When a-Co0.75P0.25 is calculated with DFT (r2SCAN) (remark: a learned potential made the glass), the harmonic heat capacity (100 K) is 0.233 J/(g K), the harmonic heat capacity (150 K) is 0.326 J/(g K), the harmonic heat capacity (200 K) is 0.379 J/(g K), the harmonic heat capacity (250 K) is 0.410 J/(g K), the harmonic heat capacity (300 K) is 0.429 J/(g K) and the harmonic heat capacity (400 K) is 0.450 J/(g K).